- Sm₃SbO₃ (space group C2/m): r2SCAN (remark: 4f levels left out) crystallographic density Dx 7.37 g/cm3
- Au4Ge (space group P4/nbm): r2SCAN (remark: elastically unstable) crystallographic density Dx 15.3 g/cm3